The (012) facet of monoclinic HfZr2TiO8 (P2_1) was studied in r²SCAN+rVV10, where its E_surf equals 1.35 J m-2.
Within Boltzmann equation in r²SCAN, antifluorite dimagnesium germanide is found to have a wave-like tunneling fraction of the lattice thermal conductivity at 300 K from the Boltzmann transport equation with r2SCAN of 2.10 %, a lattice thermal conductivity anisotropy ratio κ_max/κ_min at 300 K (BTE, r2SCAN) of 1.00, a r2SCAN BTE phonon thermal conductivity κph in the direction of poorest heat conduction at 300 K of 10.11 W/(m K), an average relative linewidth ⟨Γ/ω⟩ at 300 K from the r2SCAN phonon Boltzmann equation of 1.14 % and a r²SCAN-calculated mean κph at 300 K of 10.11 W/(m K). Experiment gives it a thermal conductivity of 10 W/(m K) (298 K, modulated Angström method).
Within r²SCAN+rVV10, stannite Cu2ZnSiTe4 is found to have a G of 28 GPa and a Young's modulus E of 73 GPa.
rhombohedral TiRuSi2Se6 (R3) was studied in r²SCAN+rVV10, where its density equals 5.18 g/cm3, its ΔE vs. competing phases equals 119 meV atom⁻¹ and its cohesion energy equals 4.38 eV per atom.